DFT results

amorphous Ga2O3, O atom (bonded to 3 Ga; to 4 Ga without the defect; 1.96 Å from the defect) at an O vacancy (charge +2; the missing O was bonded to 3 Ga; nearest metals Ga at 1.9 Å, Ga at 2.1 Å, Ga at 2.3 Å, Ga at 3.0 Å and Ga at 3.1 Å) by LAK on r2SCAN geometries (remark: such values missed their lab check; a learned potential made the glass; includes a lasting rearrangement of the glass) => oxygen-17 quadrupolar coupling C_Q 5.17 MHz
gas-phase dissociative ionization e⁻ + GaMe2(nBu) → GaMe2 + nBu⁺ (rearranged) + 2 e⁻ by ωB97M-V//ωB97X-D3(BJ) (remark: not checked against measurements) => thermochemical threshold E_th(0 K) 10.02 eV
amorphous SiO2 with 4.1 OH per nm², reaction O-H* + Ru(tmm)(CO)3 → O-Ru(CO)3(tmm·H)* (Ru(tmm)(CO)3 = tricarbonyl(trimethylenemethane)ruthenium) at a full inhibitor layer of (3-aminopropyl)triethoxysilane (bound by APTES + H* → SiC7H18NO2* + C2H6O; 1.4 per nm²), less one molecule per cell,, 1.45 nm² cell, gas at 10 Pa by transition-state theory on optB88-vdW//r2SCAN+rVV10 (remark: not checked against measurements; from a constrained structure, not a true saddle; one patch of a glass that a learned potential made; the slab has a lower form; with estimated vibrations) => Arrhenius activation energy E_a with the adsorbed state as initial state, T = 250 °C 1.27 eV, lg(k/s⁻¹) for the reaction starting from the adsorbed state, 250 °C -0.3, log10(k_rev/s⁻¹) at 250 °C -0.1, log10 of the forward rate per site in s⁻¹ at 250 °C, ignoring the reverse reaction -5.3
polar orthorhombic (Pca21) HfO2 with Sr on 3.12% of the cation sites and compensating vacancies on 1.56% of the O sites, coherent with the (001) plane of the polar phase at +3% biaxial strain, in its own most stable orientation, one SQS supercell (Hf31SrO63) by r2SCAN+rVV10 => effective coordination number of Sr 6.2, d_mean(Sr), bond length 2.458 Å, effective coordination number of Hf 6.4, d_mean(Hf), bond length 2.134 Å, effective coordination number of O 3.2, d_mean(O), bond length 2.137 Å